| compound | case | theory | remark | number of contacts per unit area between film H and electrode Ru atoms [per nm²] | minimum H(film)–Ru(electrode) interatomic distance d_min [Å] | average H(film)–Ru(electrode) contact distance [Å] | number of contacts per unit area between film O and electrode Al atoms [per nm²] | minimum O(film)–Al(electrode) interatomic distance d_min [Å] | average O(film)–Al(electrode) contact distance [Å] |
|---|---|---|---|---|---|---|---|---|---|
| polar Pca2_1 Hf0.5Zr0.5O2(001) slab between two RuAl(110) electrodes held at the same potential | 8 cation planes thick, ordered alloy, CsCl-type RuAl strained to fit the film, abrupt single-domain model, polarization counted from cubic fluorite, with 1/2 H added for each outermost cation at its top interface, polarized away from the top interface, at the interface that the polarization points away from | r2SCAN+rVV10 | not checked against measurements | 6.3 | 1.66 | 1.80 | 7.6 | 1.80 | 1.87 |